Simulation summary

Within DFT (PBEsol), Li2CaSiSe4 (I-4) is found to have a lowest optical phonon at the zone centre (negative if imaginary) of 49.90 cm⁻¹, a mean electronic relative permittivity of 4.728, a long-wavelength refractive index (mean over directions) of 2.174 and a birefringence (extraordinary less ordinary index) of 0.029.